bare TiN(100) against amorphous SiO2 terminated by 4.1 OH per nm², initial uptake of RuO4 after the inhibitor pivalic acid (100 Pa; a layer with a one-molecule gap in each cell wherever it stays), partial pressure of the precursor: 10 Pa / transition-state theory on optB88-vdW//r2SCAN+rVV10 (no better than guessing on published processes) (remark: r2SCAN+rVV10 missed its lab check on sticking probabilities; first steps on ideal surfaces, not a film's selectivity; one patch of a glass that a learned potential made; the limits are for a further step that takes 1 s or no time; the slab has a lower form; this approach missed its lab check on selectivity; uptake on TiN(100) is rough) / lower end of the estimated range of log10 of the TiN(100) versus SiO2 uptake-rate ratio at 150 °C 10.1 / upper end of the estimated range of log10 of the TiN(100)-to-SiO2 uptake rate ratio at 150 °C 22.2